Cl (P21/c)
functional: r2SCAN+D3(BJ)
longest distance from Cl to its first shell of neighbours: 2.014 Å